Computed values

When the reaction NiCp(NO)* → Ni(cyclo[CCHCHCHCH])(NO)* + H* on Ni-terminated δ-Ni2Si(100) (axes b < a < c) precovered with 13.4 Si per nm² (1.05 nm² surface supercell) is calculated with optB88-vdW//rev-vdW-DF2 (remark: the same calculation in rev-vdW-DF2 missed its lab check on clean surfaces' barriers; the surface itself rearranges; it binds differently on the clean surface), the transition-state destabilisation relative to the clean surface, both energies referenced to the gas (positive = less stable) is 0.53 eV.
When the reaction Rh(EtCp)(chd)* + O* → Rh(cyclo[C(CHCH3)CHCHCHCH])(chd)* + OH* on Rh(111) precovered with 7.6 O per nm² (1.57 nm² cell, chd: 1,3-cyclohexadiene) is calculated with rev-vdW-DF2 (remark: this method missed its lab check on clean surfaces' barriers; the layer has a lower arrangement that the search missed; the layer rearranges into a lower form than its reference; the search may have missed a lower arrangement of the layer; it binds differently on the clean surface; the clean surface's cell may differ in width), the transition-state destabilisation relative to the clean surface, both energies referenced to the gas (positive = less stable) is 0.96 eV.
When the reaction Ru(C2H5)Cp(CO)2* → Ru(C2H5)Cp(CO)* + CO* on Ru(10-15) precovered with 8.9 CO per nm² (1.69 nm² cell) is calculated with RPBE//rev-vdW-DF2 (remark: it binds differently on the clean surface), the transition-state destabilisation relative to the clean surface, both energies referenced to the gas (positive = less stable) is 3.15 eV.
We ran rev-vdW-DF2 on the elementary step N(CH3)2* → CH3NCH2* + H* on the Si termination of Mo3Si(110) at 8.9 nm⁻² C precoverage (1.35 nm² surface supercell) (remark: this method missed its lab check on clean surfaces' barriers; the barrier may be too high, as the path starts above the reactants' lowest state; the surface itself rearranges; the layer rearranges into a higher form than its reference, and a lower one may exist; may include a further rebuilding of the surface) and found that its transition-state destabilisation relative to the clean surface, both energies referenced to the gas (positive = less stable) is 0.07 eV.
We ran r2SCAN+rVV10//rev-vdW-DF2 on the splitting of surface-bound (CH3)3CNH2 into surface-bound CH3C(CH2)(CH3)NH2 and H on the iridium (111) surface already carrying 1.9 ethylcyclopentadienyl ligands per square nanometer (1.61 nm² surface supercell) (remark: the same calculation in rev-vdW-DF2 missed its lab check on clean surfaces' barriers; the clean surface's cell may differ in width) and found that its transition-state destabilisation relative to the clean surface, both energies referenced to the gas (positive = less stable) is 0.59 eV.
We ran RPBE//rev-vdW-DF2 on the reaction Al(C2H5)3* → Al(C2H5)2* + C2H5* on Al-terminated Al3Ta(110) precovered with 2.9 N(CH3)2 per nm² (1.4 nm² surface supercell) (remark: the layer rearranges into a higher form than its reference, and a lower one may exist; it binds differently on the clean surface; the clean surface's value is doubtful) and found that its transition-state destabilisation relative to the clean surface, both energies referenced to the gas (positive = less stable) is 1.73 eV.
When the elementary step AlI* → Al* + I* on the mixed Al/Co-terminated CoAl(110) surface bearing 5.5 pre-adsorbed P per nm² (0.91 nm² surface supercell) is calculated with optB88-vdW//rev-vdW-DF2 (remark: the same calculation in rev-vdW-DF2 missed its lab check on clean surfaces' barriers; the clean surface's value is doubtful), the transition-state destabilisation relative to the clean surface, both energies referenced to the gas (positive = less stable) is 0.91 eV.
When the reaction Mo(CH2CHCH2)Cp(CO)2* → MoCp(CO)2* + CH2CHCH2* on Mo(321) precovered with 10.8 NH per nm² (1.67 nm² surface supercell) is calculated with optB88-vdW//rev-vdW-DF2 (remark: the same calculation in rev-vdW-DF2 missed its lab check on clean surfaces' barriers; the clean surface was searched harder than the layer; only an estimate, as no saddle converged; it binds differently on the clean surface; the clean surface's value is doubtful), the transition-state destabilisation relative to the clean surface, both energies referenced to the gas (positive = less stable) is 4.97 eV.